First-principles data

rev-vdW-DF2 gives the reaction BC* → B* + C* on Ru(0001) (remark: this method missed its lab check) an activation energy (Ea) relative to the adsorbed reactant state of 0.91 eV. HSE06 on r²SCAN geometries predicts that an In atom (bonded to 5 O; 3.58 Å from the defect) at an O vacancy holding two H (charge +2; as one H on metal and a hydroxyl; the missing O was bonded to 2 In and 1 Ga; nearest metals Ga at 1.7 Å, In at 2.0 Å, In at 2.3 Å, In at 3.6 Å and Zn at 4.6 Å) in low-density a-InGaZnO₄ model with ρ = 4.75 g·cm⁻³ (remark: such values missed their lab check, which had only other elements; a learned potential made the glass) has a nuclear quadrupole interaction constant C_Q(¹¹⁵In) of 301 MHz.